clean m-HfO<sub>2</sub>(-111), surface O atom (bonded to 2 Hf, and to Si of the adsorbate; level with the adsorbate-free surface's top heavy atom) beside intact adsorbed SiF4, 0.76 nm⁻² coverage by HSE06 ΔSCF on r²SCAN+rVV10 geometries (remark: its lab check passed, but had no case like this; at best metastable, as a reacted form is lower) -> E<sub>B</sub>(O 1s) (adsorbate-free surface E<sub>vac</sub> = 0, calibrated to one experimental line) 536.35 eV, O 1s binding energy shift relative to the substrate peak 0.87 eV
silanol-terminated SiO<sub>2</sub> (α-cristobalite, (101) face) with 4.9 single ≡Si–OH sites per nm², surface O atom (bonded to H and Si, and to Ga of the adsorbate; donating an H bond to O; 0.1 Å below the adsorbate-free surface's top heavy atom) beside the adsorbed product of the step O-GaMe2* + O3 → O-GaMe(OOOMe)* (earlier: GaMe3 binds at O-H and loses Me as CH4), 0.61 nm⁻² coverage by r²SCAN ΔSCF on r²SCAN+rVV10 geometries (remark: its lab check passed, but had no case like this; the product may have lower forms) -> E<sub>B</sub>(O 1s) (adsorbate-free surface E<sub>vac</sub> = 0, calibrated to one experimental line) 539.43 eV, O 1s binding energy shift relative to the substrate peak 1.45 eV, initial-state part of BE(O 1s) − BE(substrate O 1s) 1.33 eV, final-state contribution to the O 1s core-level shift relative to the substrate peak 0.12 eV